Computed values

Crystal, Space group, Method, Remark, Elongation of the Wulff shape, Equilibrium crystal shape (ECS) flatness, Percentage of total facet area from the dominant form in the equilibrium morphology [%], Weighted surface energy γ̄ (Wulff shape) [J m-2], E_form (5 nm NP) [eV atom⁻¹], Wulff shape sphericity Ψ
InSn3Bi, P21/m, r2SCAN+rVV10, with most of the surface rearranged, 1.06, 1.08, 18, 0.491, 0.225, 0.96
YMg4Rh, Pmma, r2SCAN+rVV10, -, 1.05, 1.092, 21, 1.11, -0.096, 0.96